DFT results

According to rev-vdW-DF2 on r²SCAN+rVV10 geometries, the reaction Al-O + NH3 → Al-NH2 + H-O of one molecule with one Al-O bond in vitreous Zr2Al2O7 (attack on the Al of one AlO4 unit, at a 1.79 Å bond selected for a low-lying product, leaving O shared by 2 Al and 1 Zr at 112° and 135° to that bond) (remark: barely checked against measurements; a learned potential made the glass; other bonds change too; probably about 0.2 eV too low, to judge by coupled cluster on molecules; the search is unsure in glasses with a metal; includes the molecule's move from another atom, where it may react more easily; the attacked bond doesn't fully break) has a reaction barrier measured from the molecule's most stable state beside the bond of 1.05 eV.
According to optB88-vdW//r²SCAN+rVV10, the reaction O-H* + GeCl4 → O-GeCl3* + HCl on amorphous SiO2 with 4.1 OH/nm² (1.45 nm² surface unit cell) (remark: r2SCAN+rVV10 missed its lab check on barriers; a higher saddle may lie on the way; one patch of a glass that a learned potential made; the adsorbed and transition states count from slightly different forms of the surface; the slab has a lower form) has a surface reaction barrier starting from the adsorbed state of 1.16 eV.
According to optB88-vdW//r²SCAN+rVV10, the reaction GaMe3 → GaMe2* + Me* (GaMe3 = trimethylgallium) on TiN(100) (clean surface) (1.16 nm² surface unit cell) (remark: r2SCAN+rVV10 missed its lab check on barriers; the saddle may be that of another motion) has a surface reaction barrier starting from the adsorbed state of 1.26 eV and a transition-state energy relative to the separated reactants of -0.06 eV.
At the RPBE//r²SCAN+rVV10 level, the reaction C5H7O2* + NH3 → Hacac + NH2* at a full inhibitor layer of acetylacetone (enol) (bound by Hacac → C5H7O2* + ½ H2; 2.7 per nm²) on bare W(110) (1.48 nm² cell) (remark: r2SCAN+rVV10 missed its lab check on layers' densities and losses) shows a surface reaction barrier starting from the adsorbed state of 0.90 eV, a transition-state energy relative to the separated reactants of 1.30 eV, a reaction energy to the adsorbed products, relative to the separated reactants of 0.94 eV, a reaction energy including product desorption, relative to the separated reactants of -0.11 eV and a by-product desorption energy of -1.05 eV.